clean Ge(001)-(2×1) surface, band of the symmetric Si-Cl stretch of Cl bonded to Si (one mode per cell) at the reacting site after the step SiH2Cl2(g) → SiHCl2* + H* (at the two atoms of one dimer (bare Ge and bare Ge)), 2.6 nm² per periodic cell; DFT-PBEsol (remark: the product may have lower forms); average interatomic distance in the bonds that stretch 2.061 Å
(101) facet of SiO$_2$ in the α-cristobalite phase capped with 4.9 NH$_2$ per nm², C atom (in C6H18N3Sn; bonded to 3 H and N; one of 6 alike) of the adsorbed product of the step N-H* + Sn(NMe2)4 → N-Sn(NMe2)3* + HNMe2, surface coverage 0.61 nm⁻²; HSE06 ΔSCF on r2SCAN+rVV10 geometries (remark: not checked against measurements; one of several forms of this termination; the surface is metastable, as it has a lower form; the product may have lower forms); C 1s CLS w.r.t. C coordinated to 3 H and 1 N in a free Sn(NMe2)4 molecule -0.80 eV
3C-silicon carbide in F$\bar{4}$3m, vacant carbon site next to boron at the carbon position, polytype 3C, defect charge 0, total spin 1/2, point group close to Cs; r2SCAN on HSE06 geometries; total spin population on the B atoms 0.00 electrons; total spin population on the C atoms 0.30 electrons; total spin population on the Si atoms 0.69 electrons
Si$_4$O$_5$N$_2$ in the amorphous state, reaction Si-O + HBr → Si-Br + H-O of one molecule with one Si-O bond, single typical site: bond length 1.64 Å, Si under attack with 3 O and 1 N neighbors, departing O with 2 Si neighbors and a bond angle of 117°; rev-vdW-DF2 on r2SCAN+rVV10 geometries (remark: barely checked against measurements; a learned potential made the glass; probably about 0.2 eV too low, to judge by coupled cluster on molecules); energy of the activated complex relative to the free gas and the bare glass 2.39 eV; E$_{TS}$ − E(lowest state of the molecule beside the bond) 0.96 eV